{"compound": "octafluorocyclobutane adsorbed on bare θ-TaN(0001), ending in Ta", "system": "coverage 1.12 per nm², intact", "method": "r²SCAN+rVV10", "remark": "the surface is metastable, as it has a lower form; at best metastable, as a reacted form is lower in r2SCAN+rVV10", "shortest nonbonded F···Ta distance between adsorbate F and surface Ta [Å]": 3.29}